Simulation summary

Formula  Space group  Case  Method  Remark  Result
BeGeN2  No. 33  negative charge carriers (e⁻)  r2SCAN + SOC  -  highest power factor over relaxation time (with a coefficient of at least 100 microvolt per K, 900 K) 12 ×10¹⁰ W/(m K² s)
ordered Mg0.25Zn0.75F2  No. 8  holes  r2SCAN + SOC  -  highest power factor over relaxation time (300 K) 9.7 ×10¹⁰ W/(m K² s); highest power factor over relaxation time (600 K) 16 ×10¹⁰ W/(m K² s); highest power factor over relaxation time (900 K) 20 ×10¹⁰ W/(m K² s)
Cu2ZnGeSe2S2  No. 31  holes  r2SCAN + SOC  The undoped crystal's own electrons and holes change the coefficient by 10 μV/K or more up to 10¹⁸ per cm³ at 600 K and up to 10¹⁹ at 900 K, and the second set's often at heavier doping and lower temperature too. Those values, of which some even have their sign reversed, hang on the gap, and on giving electrons and holes the same relaxation time. r2SCAN usually makes a gap too narrow. HSE06 gives these bands a gap of 1.45 eV  highest power factor over relaxation time (with a coefficient of at least 100 microvolt per K, 300 K) 4.4 ×10¹⁰ W/(m K² s)
calcium carbonate-IIIb  -  negative charge carriers (e⁻)  r2SCAN + SOC  -  highest power factor over relaxation time (300 K) 9.9 ×10¹⁰ W/(m K² s); highest power factor over relaxation time (600 K) 15 ×10¹⁰ W/(m K² s); highest power factor over relaxation time (900 K) 16 ×10¹⁰ W/(m K² s)